With DFT (r2SCAN), we obtain for Ba₄Hf₃O₁₀ (space group I4/mmm) an average volume per atom of 15.5 A^3/atom.

Calculations on the Ni_Cu defect in argyrodite Cu₈SiSe₆ (space group Pmn2₁) (site multiplicity 4, Wyckoff letter b, coordinates 0.19, 0.0, 0.21) with r2SCAN with HSE06 band edges (remark: further charges may be stable; By its imaginary polar vibration the perfect crystal would distort at 0 K, and these numbers are for the undistorted form) yield a (−1/0) acceptor level above the valence band of 1.00 eV and a (−1/0) acceptor level below the conduction band of 0.29 eV.